DFT results

Within DFT-HSE06, CaFeBi2O6 (calcium iron bismuth oxide) (R3) is found to have a net spin moment of 0.20 μB/atom.

Within DFT-r2SCAN, TaCo2 intermetallic (Fd-3m) (+1.5% (001) biaxial strain, out-of-plane dimension fixed) is found to have a net spin moment of 1.06 μB/atom.

PdCo6 (C2/m) was studied in DFT-r2SCAN, where its net spin moment equals 1.64 μB/atom.

Within DFT-r2SCAN, NbCrF6 (P4/mmm) (on the lattice of NbMoF6) is found to have a net spin moment of 0.33 μB/atom.